Simulation summary

With r²SCAN, we obtain for a Zn atom (bonded to 4 O; 2.44 Å from the defect) at interstitial H (charge -1; as a hydroxyl; nearest metals Zn at 2.4 Å, In at 2.7 Å, Zn at 2.8 Å, In at 2.9 Å and In at 2.9 Å) in InGaZnO4 (amorphous, low density, 5.24 g/cm³) (remark: not checked against measurements; a learned potential made the glass; it may ionize in a larger cell; metals trap two of the electrons, and in HSE06 such forms are almost never as stable as charge +1; without the cell's charged background, about 0.2 eV higher per unit of positive charge; with the core hole its sign may differ) an initial-state ΔBE(Zn 1s) vs. the Zn mean in the defect-free film of -0.08 eV and a defect-induced initial-state shift in the Zn 1s binding energy of the same atom of 0.10 eV.